DFT results

1. Ca-Cu-Zn compound CaCu₂Zn₃ (P6/mmm, hexagonal), (0001) slab: r²SCAN (remark: on the CaCu2 side of (0001), next to Ca and Cu) energy of H2O's fragments side by side in r2SCAN -1.58 eV
2. TiCd (P4/nmm), (001) surface: r²SCAN (remark: on (001), next to Cd) energy of H2O's fragments side by side in r2SCAN -0.15 eV